| compound | symmetry | system | theory | remark | result |
|---|---|---|---|---|---|
| amorphous In-Ga-Zn oxide (In:Ga:Zn = 1:4:1) | - | H atom (of a hydroxyl; nearest O at 0.993 and 1.61 Å; its O has Ga at 1.84 Å (which has 5 O), Zn at 1.93 Å (4 O)) at interstitial H (charge +1; as a hydroxyl; nearest metals Zn at 2.5 Å, Ga at 2.5 Å, Ga at 2.6 Å, Zn at 2.6 Å and Ga at 2.7 Å) | LAK on r²SCAN geometries | such values missed their lab check, which had only other elements; a learned potential made the glass | quadrupolar coupling C_Q(²H) 0.197 MHz; electric-field-gradient (EFG) asymmetry η 0.10 |
| dissociation of adsorbed CNH2 into adsorbed CNH and H on Mo/Si-terminated tetragonal MoSi2(110) | - | - | rev-vdW-DF2 | this method missed its lab check | E_TS − E_IS, with the adsorbed reactant as initial state 1.31 eV |
| pristine Cu(111) | - | ordered monolayer of the carboxylic acid C8H8O2 (R-COOH → RCOO* + ½ H2, R = benzyl), 4.55 molecules per square nanometre, with 2 in the computational cell | optB88-vdW on rev-vdW-DF2 geometries | not checked against measurements | SAM formation energy per molecule vs the unfunctionalized surface and gas-phase precursor (negative if exothermic) -1.30 eV |
| aqueous reaction CH3C(O)OOH + SiF3(Si(GeH3)3) → CH3COOH + SiF3(OSi(GeH3)3) | - | 1 molar in pure water, molecules treated as undissociated, explicit solvent omitted | ωB97M-V/C-PCM//B3LYP-D4 | checked against only a few measurements | Gibbs free energy of reaction at 25 °C -505.5 kJ mol⁻¹ |
| Ag monomer at a close-packed step on V(110) | - | - | r²SCAN+rVV10 | the program warned about an electronic state | E_step − E_terrace (adatom at the lower step edge) -0.218 eV |
| polar orthorhombic ZrO2 (space group 29) with cation-site Eu at 6.25% and compensating O vacancies on 1.56% of the O sublattice | - | stress-free, Zr30Eu2O63 SQS supercell, one configuration | r²SCAN | not checked against measurements | average high-frequency dielectric constant ε_∞ 4.96 |
| (2×1)-reconstructed Ge(100) surface with each dimer atom capped by a single H | - | etch step (*Ge)2(*GeH)GeF + HF(g) → (*Ge)2GeF2 + *GeH2 (HF breaking the Ge-Ge dimer bond), lateral cell size: 1.28 nm² | HSE06-D3(BJ)//r²SCAN+rVV10 with a ωB97M-V cluster correction | not checked against measurements | E_ads = E(surface + reactant) − E(surface) − E(reactant) -0.49 eV |
| reaction 3 Hf(N(CH3)2)4(g) + SiCl4(g) → Hf2Si(s) + HfCl4(g) + 12 CH3NCH2(g) + 6 H2(g) | - | - | r²SCAN+rVV10//rev-vdW-DF2 | this method missed its lab check, putting depositions too far uphill | reaction energy (electronic) 16.91 eV; reaction free energy at 200 °C with each gas at 1 bar 4.75 eV; reaction free energy at 300 °C with each gas at 1 bar 2.64 eV; reaction free energy at 400 °C with each gas at 1 bar 0.52 eV |
| an extra C atom in amorphous Ir45Ta55 | - | mean over cells, without zero-point energy | r²SCAN | not checked against measurements; a learned potential made the glass | per-atom solution energy at the ground-state site, relative to diamond -1.44 eV |
| dissociation of adsorbed SiH2Cl2 into SiHCl2* and H* on Si-terminated TaSi2(10-12) bearing 7.9 CH3O per nm² | - | periodic surface cell of 1.53 square nanometres | harmonic transition-state theory on rev-vdW-DF2 | this method missed its lab check on clean surfaces' barriers; the layer has a lower arrangement that the search missed; the surface itself rearranges; counts from the reactant's rearranged layer; the top may be too high, as its layer is in a higher form than the reactant's; the search may have missed a lower arrangement of the layer; may include a further rebuilding of the surface; the barrier may be too low, as DFT didn't follow the whole path | log10 of the reactive sticking coefficient at 300 °C, neglecting site blocking by the layer -8.0 |
| monoclinic ZrO2 | - | Hf–Cl defect pair (Hf(Zr)–Cl(O)), charge 0, spin 1/2, on the O site with 3 Zr at a mean 2.09 Å, about C1 symmetry, nucleus: Zr with 7 O at 2.06 to 2.29 Å, 3.12 Å from the atom with the most spin | DD-PBE0 on HSE06 geometries | hardly checked against measurements for such a metal; much of the isotropic part may be the PAW potential's error; the isotropic part is numerically unsure by about 3 MHz; the orbital term is left out, and may be large; the isotropic part lacks core polarization | ⁹¹Zr Fermi contact term A_iso 34.2 MHz |
| amorphous In-Ga-Zn oxide (In:Ga:Zn = 2:3:1) | - | H atom (neighbours Zn at 1.60 Å (which has 3 O), Zn at 1.77 Å (4 O); nearest O at 2.74 and 2.78 Å) at interstitial H (charge -1; as H on metal; nearest metals Zn at 1.6 Å, Zn at 1.8 Å, In at 2.6 Å, Ga at 3.1 Å and Ga at 3.4 Å) | r²SCAN | such values missed their lab check, which had only other elements; a learned potential made the glass; usually not the lowest form at this charge; includes a lasting rearrangement of the glass | quadrupolar coupling C_Q(²H) 0.054 MHz; electric-field-gradient (EFG) asymmetry η 0.66 |
| amorphous In-Zn oxide (In:Zn = 1:3) | - | O atom (of those within 4 Å) whose 1s level changes most at an O vacancy (charge +2) | LAK ΔSCF on r²SCAN geometries | not checked against measurements; a learned potential made the glass; without the cell's charged background, about 0.2 eV higher per unit of positive charge; some sites include a lasting rearrangement of the glass | O 1s BE shift vs. the defect-free film's O mean (average of 34 sites) 0.35 eV; O 1s core-level binding energy shift relative to the O average in the defect-free film (minimum over 34 sites) -0.59 eV; ΔBE(O 1s) relative to the O mean in the defect-free film (max of 34 sites) 1.20 eV; O 1s core-level shift (CLS) from the mean O 1s binding energy of the defect-free film, averaged over the 8 sites with 2 In and 2 Zn nearest neighbours 0.32 eV; O 1s core-level shift (CLS) from the mean O 1s binding energy of the defect-free film, averaged over the 14 sites with 1 In and 3 Zn nearest neighbours 0.46 eV; mean O 1s binding energy of the 8 sites bound to 4 Zn minus that of all O atoms in the defect-free film 0.42 eV |
| zinc-blende GaAs | F-43m, no. 216 | S–Cu defect pair (S(As)–Cu(Ga)), charge -1, C3v symmetry, atom: the defect's S, with 1 Cu and 3 Ga as neighbours | r²SCAN | - | on-site force constant along the stiffest axis (all other atoms fixed) 8.00 eV/Å²; on-site force constant along the intermediate principal axis (all other atoms fixed) 7.99 eV/Å²; lowest eigenvalue of the single-atom Hessian (all other atoms frozen) 6.91 eV/Å² |
| amorphous 3:1:2 indium-gallium-zinc oxide | - | In atom (with a share of the trapped electrons; neighbours O at 2.16, 2.21, 2.25 and 2.43 Å; nearest metal Ga at 2.73 Å; 2.66 Å from the defect) at interstitial H (charge -1; as a hydroxyl; nearest metals Ga at 2.6 Å, In at 2.7 Å, In at 2.7 Å, Zn at 2.8 Å and Zn at 2.8 Å) | LAK on r²SCAN geometries | such values missed their lab check, which had only other elements; a learned potential made the glass; metals trap two of the electrons, and in HSE06 such forms are almost never as stable as charge +1; includes a lasting rearrangement of the glass | ¹¹⁵In C_Q -232 MHz; electric-field-gradient (EFG) asymmetry η 0.55 |
| SrO-terminated tetragonal SrTiO3(001), initially bare, with 2.5 O per nm² each replaced by 2 Cl | - | in-plane supercell area: 1.21 nm2 | HSE06//r²SCAN+rVV10 | a rebuilt layer, which a real surface needn't reach | valence band maximum of the slab's upper half relative to vacuum -7.58 eV; lowest empty level of the top half of the slab, measured from vacuum -3.82 eV |
| wet-chemical oxidation of the Ge–Ge bond in the germanium model GeH2(GeH3)-GeH3 with aqueous H2O2 as the oxidant | - | microsolvated by 6 additional waters, 1 mol/L etchant, concerted oxidation | r²SCAN-D4/SMD//B3LYP-D4 | this method missed its lab check; the change with temperature is unreliable; another saddle is lower in this method; ωB97M-V's barriers for Ge and SiGe are far above those from measured etch rates | log10 of the Eyring rate constant per bond (s⁻¹) at 80 °C and 1 M etchant -8.7 |
| 4H-SiC | P63mc, no. 186 | H–As defect pair (H(i)–As(Si)), at the h site of Si, total magnetic moment 0 μ_B for q = +2 and 1 μ_B for q = +1, metastable configuration for q = +1 | DD-r²SCAN | one charge is never the lowest (negative U); the pair isn't bound at some charges; one vibration describes it poorly; from an extrapolated curve; such barriers missed their lab check, and real ones can be far lower | classical thermal barrier for electron capture from the 1D configuration-coordinate model, starting charge state +2 0.01 eV; Marcus barrier for electron capture in charge state +2 0.06 eV; Marcus barrier for valence-band hole capture by the +1 charge state 0.00 eV |
| pristine α-Al2O3(0001) | - | O atom (bonded to C, and to Al of the surface; O-C 1.24 Å, O-surface Al 1.95 Å) of intact adsorbed dicobalt hexacarbonyl tert-butylacetylene, coverage 0.73 × 10¹⁴ cm⁻² | r²SCAN ΔSCF on r²SCAN+rVV10 geometries | its lab check passed, but had no case like this; a bond of the surface opens; less sure, as electrons probably drifted into a level that the hole pulls down | E_B(O 1s) (adsorbate-free surface E_vac = 0, calibrated to one experimental line) 537.75 eV; O 1s binding energy shift relative to the substrate peak 2.41 eV; final-state term of ΔE_B(O 1s) relative to the substrate peak -0.03 eV |
| InMe3 adsorbed on α-cristobalite SiO2(101) with 4.9 Cl per nm² | - | molecularly adsorbed at 0.61 per nm² | r²SCAN+rVV10 | - | net QTAIM charge of the adsorbate 0.01 e; VL shift upon adsorption -0.02 eV |
| a-InZnO (In:Zn = 2:1) | - | O atom (bonded to 3 In; 3.75 Å from the defect) at two interstitial H from a split H2 (charge 0; as one H on metal and a hydroxyl; the metals nearest to either H are Zn at 1.6 Å, Zn at 1.7 Å, In at 2.6 Å, Zn at 2.6 Å and In at 2.6 Å) | HSE06 on r²SCAN geometries | such values missed their lab check; a learned potential made the glass | ¹⁷O quadrupole coupling C_Q (eQV_zz/h) 2.62 MHz |
| Ga vacancy with added 3 H near the interface of SiO2 on the polar faces of GaN | - | 3.3 Å inside GaN from interface 1, SiO2/GaN on the (0001) Ga face | TASK | one site in one model; shallow levels aren't counted | defect charge q stable over the whole GaN bandgap 0.00 e |
| β-Ga2O3:Ti (C2/m) with [Ti] = 3.2×10²¹ cm⁻³ (8.33% of the Ga sites) | - | periodic supercell, dopant charge state q = 0, site next to 6 O, undoped r2SCAN cell parameters, SOC not included | LAK on r²SCAN geometries | not checked against measurements | calculated centroid of the majority-spin Ti d-derived in-gap level, measured from the valence band maximum 3.49 eV; calculated bottom of the majority-spin Ti d level in the gap, above the valence band edge 3.39 eV; calculated majority-spin Ti d gap-level top, E − E_VBM 3.56 eV; electron filling of the spin-majority Ti d-derived gap level 100 %; PDOS weight on Ti of the majority-spin Ti-d in-gap state 89 % |
| LaAlO3 glass | - | reaction Al-O + CH3OH → Al-OCH3 + H-O of one molecule with one Al-O bond, one representative 1.81 Å bond forming angles of 94°, 97° and 158° at O, with 4 O ligands on the attacked Al and 2 Al and 2 La on the leaving O | PBE0-D3(BJ) on r²SCAN+rVV10 geometries | not checked against measurements; a learned potential made the glass; other bonds change too; the search is unsure in glasses with a metal | insertion energy of the intact molecule from the gas phase to a site beside the bond in the empty glass 1.73 eV |